Calculated properties

Formula; Symmetry; Case; Theory; Remark; Result
trigonal As2GaIn2Sb; P3m1; Zn replacing Ga (Zn_Ga), 1 out of 4; GGA-PBEsol; -; density of states within about 0.4 eV of the Fermi energy 0.126 states/eV per atom
tetragonal CaCuO2; P4/mmm; neutral Cu monovacancy (V_Cu), periodic cell with 32 atoms; GGA-PBE; -; density of states within about 0.4 eV of the Fermi energy 0.209 states/eV per atom
orthorhombic Co3NiRh; Imm2; -; GGA-PBEsol; -; "density of states within about 0.4 eV of the Fermi energy 1.278 states/eV per atom; spin polarization near EF -36.50 %; maximum local spin moment 1.717 μB; E_mix (ref. RhCo4 and RhNi4, both Immm) -7.629 meV/atom"
monoclinic CNbTa; P2/m; +1% biaxial strain in the (001) plane ({10-10} of the parent hexagonal lattice); GGA-PBE; -; density of states within about 0.4 eV of the Fermi energy 0.377 states/eV per atom
Ru2CoCuAl8; P4/mmm; -; DFT-LDA; -; density of states within about 0.4 eV of the Fermi energy 0.403 states/eV per atom
rhombohedral AlCu; R-3m; -; GGA-PBEsol; -; density of states within about 0.4 eV of the Fermi energy 0.323 states/eV per atom
monoclinic ordered Hf0.5Zr0.5; C2/m; -; revTPSS; -; density of states within about 0.4 eV of the Fermi energy 0.998 states/eV per atom
Pt4GeSi; C2/m; neutral Ge-on-Si antisite, 24-atom cell; vdW-DF-C09; -; density of states within about 0.4 eV of the Fermi energy 0.262 states/eV per atom
cubic LiPd3; Pm-3m; As replacing Li (As_Li), 1 out of 8; GGA-PBE; -; density of states within about 0.4 eV of the Fermi energy 0.833 states/eV per atom
hexagonal Fe2InSb; P-6m2; -; GGA-PBEsol; -; "density of states within about 0.4 eV of the Fermi energy 0.851 states/eV per atom; spin polarization near EF -30.08 %; maximum local spin moment 2.063 μB"
AuCu3-type Pd3Sc; -; neutral Pd-on-Sc antisite (Pd_Sc), periodic cell with 32 atoms; GGA-PBEsol; doubtful; density of states within about 0.4 eV of the Fermi energy 0.705 states/eV per atom
cubic AlNbNi2; Fm-3m; Mo replacing Nb (Mo_Nb), 1 out of 8; r²SCAN; -; density of states within about 0.4 eV of the Fermi energy 0.630 states/eV per atom